Simulation summary

triclinic Ca2La2MgTi3O12 (P1, no. 1); DFT-r2SCAN; ΔEf: -3.5 eV/atom
Li6V2O7 (P-1); r²SCAN, Reuss's bound at 300 K; Reuss bulk modulus KR at 300 K (r2SCAN): 100.1 GPa
monoclinic La3Cu2 (C2/m, no. 12); DFT-r2SCAN; V/N: 28 Å³ per atom
orthorhombic KCu2VSe4 (Ama2, no. 40); r²SCAN+rVV10; ΔEf: -0.8 eV/atom
eta-Zr4Pd2O; DFT-PBEsol; shear modulus of elasticity: 38 GPa; elastic modulus: 107 GPa
(110)-oriented cubic perovskite barium zirconate surface; DFT-r2SCAN; surface energy: 1.4 J m-2
(0001)-oriented hexagonal Mn3Fe3Ga2 surface (P-6m2, no. 187); DFT-r2SCAN; surface energy: 1.7 J m-2
rhombohedral Gd6WO12 (R-3, no. 148), temperature: 300, mass of: W, mass: 127.6; Boltzmann equation in r²SCAN, with W's mass set to 127.6; average phonon linewidth-to-frequency ratio at 300 K from the r2SCAN Boltzmann transport equation with the mass of one element modified: 2.50 %; coherence fraction κC/(κP + κC) at 300 K from r2SCAN BTE calculations with one element's mass modified: 11.00 %; four-phonon contribution to the total scattering rate of heat-carrying phonons at 300 K with one element's mass modified (BTE, r2SCAN): 8.0 %; Λ50 at 300 K (phonon BTE, r2SCAN, mass of one element changed): 57.6 nm
cubic TmTl7 (Fm-3m, no. 225); DFT-r2SCAN; spectral bandwidth of optical hyperbolicity: 0.00 eV; C*: 3; CIELAB lightness: 90; a* value: 2; colour coordinate b*: 2; smallest principal plasma frequency ħω_p: 5.70 eV
pseudobrookite-type trititanium pentoxide; DFT-r2SCAN; ΔEf: -3.2 eV/atom; vs experiment: Ti3O5 (α): formation enthalpy -2459.1 kJ/mol (single crystal, 298.15 K)
CdSbS2Br (C2/m); r²SCAN+rVV10; maximum directional lattice thermal conductivity at 300 K from the Boltzmann transport equation with r2SCAN: 1.65 W/(m K)
triclinic S12A7 (P1, no. 1); r²SCAN0; high-frequency dielectric constant ε∞: 2.50; lowest zone-centre optical mode frequency: 52 cm⁻¹; highest zone-centre vibrational frequency including the LO shift: 940 cm⁻¹
orthorhombic ScZr2N2 (Immm, no. 71); DFT-r2SCAN; lowest principal resistivity ρ_min at 300 K (phonon scattering only): 29.86 μΩ-cm
tetragonal In2PbTe (I-42d, no. 122); HSE06+D3; net magnetic moment μ: 0.0 Bohr magnetons per atom
hexagonal Lu2CoAl3 (P63/mmc, no. 194); DFT-r2SCAN; maximum local magnetic moment: 1.11 μB; magnetisation μ0M: 0.00 T; magnitude of the spin polarisation P at the Fermi energy: 0.00 %; lowest energy among non-FM spin configurations, referenced to FM: -21 meV per magnetic atom
tetragonal PbVO3 (P4mm, no. 99); DFT-r2SCAN; bulk modulus B0: 65 GPa
hexagonal HgTi3N2 (P63/mmc, no. 194); DFT-r2SCAN; bulk modulus B0: 183 GPa
(100)-oriented orthorhombic zinc silicon nitride surface; r²SCAN+rVV10; surface energy: 2.4 J m-2
(310)-oriented tetragonal Zr2N surface (P42/mnm, no. 136); DFT-r2SCAN; surface energy: 2.2 J m-2
Nd2Ti2O5S2 (I4/mmm); r²SCAN+rVV10; V/N: 16 Å³ per atom
orthorhombic CsAgThS3 (Cmcm, no. 63); Boltzmann equation in r²SCAN+rVV10; r2SCAN BTE coherent share of κ_lat at 300 K: 3.87 %; ratio of κL in the most conductive direction to that in the least conductive at 300 K (Boltzmann transport, r²SCAN): 4.01; r2SCAN BTE phonon thermal conductivity κph in the direction of poorest heat conduction at 300 K: 0.90 W/(m K); mean relative phonon linewidth at 300 K (BTE, r2SCAN): 2.01 %; average lattice thermal conductivity at 300 K (r2SCAN+rVV10): 2.37 W/(m K)
trigonal SnSeS (P3m1, no. 156); HSE06+D3; V/N: 23 Å³ per atom
Ag2TiIn (Fm-3m); DFT-r2SCAN; V/N: 18 Å³ per atom
hexagonal ScRh6Ge4 (P-6m2, no. 187); phonons alone in r²SCAN, at 300 K; electron mean free path λ at 300 K (r2SCAN, with any SOC correction): 6.9 nm; electron-phonon resistivity ρe-ph at T = 300 K: 39.86 μΩ-cm